First-principles data

At the r²SCAN+rVV10 level, a surface Pt atom (bonded to 9 Pt, and to C of the adsorbate; 0.1 Å above the adsorbate-free surface's top heavy atom; one of 2 alike) beside the adsorbed product of the step CoCp(CO)2 → Co(C5H5)(CO)* + CO* on bare Pt(111) (coverage 0.94 per nm²) (remark: not fully relaxed in its magnetic state; the product may have lower forms) shows a shortest bond length Pt-Pt of 2.74 Å, a longest bond length Pt-Pt of 2.88 Å and a bond length Pt-C (to the adsorbate) of 1.97 Å.